{"formula": "V₄W₄Sn intermetallic", "sg": "No. 44", "case": "at 2 GPa", "xc": "r²SCAN", "volume [Å^3/atom]": 15}
{"formula": "BaGa2HfO6", "sg": "P4/mmm", "xc": "MACE-MPA-0 (machine-learned potential)", "compression modulus [GPa]": 165}
{"formula": "NbRuN (niobium ruthenium nitride)", "sg": "No. 129", "xc": "r²SCAN", "elastic stiffness c33 [GPa]": 453.1, "elastic stiffness c44 [GPa]": 133.7, "Poisson's ratio (Hill)": 0.277, "longitudinal wave velocity of the polycrystalline aggregate [km s⁻¹]": 7.273, "polycrystalline transverse sound velocity [km s⁻¹]": 4.041, "θD^el [K]": 585.6}
{"formula": "Cu₆SnO₈ (copper tin oxide)", "sg": "No. 225", "xc": "GGA-PBEsol", "volume [Å^3/atom]": 13}
{"formula": "NaLiTa₂S₄ (sodium lithium tantalum sulfide)", "sg": "No. 164", "xc": "MN15", "calculated bandgap [eV]": 2.3}
{"formula": "CdZn2HgSe3Te", "sg": "Cm", "case": "Cm order with 67% unlike pairs", "xc": "r²SCAN", "calculated bandgap [eV]": 0.6}
{"formula": "ZnN₄H₈Cl₂", "sg": "No. 12", "xc": "GGA-PBEsol", "optical absorption threshold at 10 per micron [eV]": 5.419, "reflectance (589 nm) [%]": 9.490, "n at 589 nm": 1.890, "extinction coefficient κ (λ = 589 nm)": 0.000, "n at 193 nm": 2.351, "extinction coefficient κ (λ = 193 nm)": 0.552}
{"formula": "ScIn3AlN5", "sg": "Imm2", "xc": "DFT-LDA", "electron band mass [mₑ]": 0.14}
{"formula": "AgCd₂AlSe₄ (silver cadmium aluminum selenide)", "sg": "No. 8", "case": "+3% uniaxial strain along [100]", "xc": "HSE", "calculated bandgap [eV]": 1.1}
{"formula": "WTi intermetallic", "sg": "No. 35", "xc": "WC", "average DOS within approximately ±0.2 eV of the Fermi level [states/eV per atom]": 1.369}
{"formula": "GdMnRuGe₂ (gadolinium manganese ruthenium germanide)", "sg": "No. 119", "case": "+1% biaxial strain in the (001) plane", "xc": "GGA-PBEsol", "net spin moment [μ_B/atom]": 0.9}
{"formula": "CBrN", "sg": "No. 44", "xc": "HSE06+BSE", "binding energy of the first direct exciton [eV]": 2.790, "lowest optically allowed excitonic transition energy [eV]": 5.466, "refractive index at λ = 589 nm from the Bethe–Salpeter equation": 1.757}